DFT results

ScAu2Sn (space group Fm-3m), (111) surface | r²SCAN | surface energy γ 0.62 J/m²
TlCuZn2As2S6 (space group I-42m), (301) surface | r²SCAN | surface energy γ 0.42 J/m²